compound; space group; system; functional; result
Y2GeSiO7; #8; -1.5% uniaxial strain along [001]; DFT-r2SCAN; "maximum distance from Ge to its first-shell neighbors 1.751 Å; ⟨ε⊥⟩ 0.531 %"
CsCl-type ScAl; -; on the lattice of ScPt; PET-OMAD-S (machine-learned potential); B0 101 GPa
Mn2Ni4HgGe; #166; -; DFT-PBE; cell volume per atom 13.1 Å^3/atom
TaNbP2; #44; -; SevenNet-0+D3(BJ) (machine-learned potential); ΔHf -1.00 eV/atom